Calculated properties

* Y2AuZn5 (P21/m), neutral Y antisite on the Au site, 32-site supercell: r2SCAN meta-GGA N(E) within ~0.4 eV of E_F 0.522 states/eV per atom
* B11 TiAg (P4/nmm), In-on-Ti substitution, 1 out of 16: HSE06 hybrid DFT N(E) within ~0.4 eV of E_F 0.329 states/eV per atom
* La4Y4Sn3GeO2 (Amm2): r2SCAN meta-GGA N(E) within ~0.4 eV of E_F 0.768 states/eV per atom, mixing energy relative to La2Y2Sn2O and La2Y2Ge2O in the I4/mmm structure 6.448 meV/atom
* AlB2 (P6/mmm), Au substituting for Al, 12.5% Au: DFT (PBEsol) N(E) within ~0.4 eV of E_F 0.153 states/eV per atom